Calculated properties

wurtzite OZn, copper at the zinc position complexed with sulfur at the oxygen position (Cu_Zn–S_O), q = +2, S = 1/2, approximately C1 symmetry by DFT-HSE06 -> total spin population on the Cu atoms 0.56 electrons, total spin population on the O atoms 0.22 electrons, total spin population on the S atoms 0.18 electrons, total spin population on the Zn atoms 0.03 electrons